compound & space group & functional & calculated band gap [eV] \\
\hline
BiMg$_{4}$Al$_{3}$Cr$_{4}$S$_{16}$ & No. 10 & HSE06 & 1.60 \\